First-principles data

diamond cubic Si [Fd-3m, No. 227], C-Zn pair (C_Si–Zn_Si), charge -1, spin 1/2, about Cs symmetry, nucleus: Si with 4 Si at 2.36 to 2.38 Å, 3.9 Å from the atom with the most spin, mean of 2 alike / HSE / net spin on the atom (in its Voronoi cell): 0.033 electrons / net s spin on the atom (in its PAW sphere): 0.002 electrons / net p spin on the atom (in its PAW sphere): 0.013 electrons / net d spin on the atom (in its PAW sphere): 0.001 electrons